Simulation summary

| Compound | Case | Theory | Remark | H_rel (298 K, separated reactants as zero) [kJ/mol] |
|---|---|---|---|---|
| the reactant complex of the gas-phase protolysis Sn(NH2)2Cl2 + NH3 → Sn(NH2)3Cl + HCl | singlet | ωB97M-V//ωB97X-D3(BJ) | not checked against measurements | -48.7 |